First-principles data

Within r2SCAN, an added K atom in a-Al2O3 (charge +1, mean over cells) (remark: not checked against measurements; a learned potential made the glass; a lower path may be missing) is found to have a barrier to diffuse 10 Å from its lowest-energy site of 4.10 eV. an extra Tl atom in amorphous SiO2 (charge +1, mean over cells) was studied in DD-PBE0 on r²SCAN geometries (remark: the same calculation in r2SCAN missed its lab check; a learned potential made the glass), where its barrier to diffuse 10 Å from its lowest-energy site equals 0.89 eV.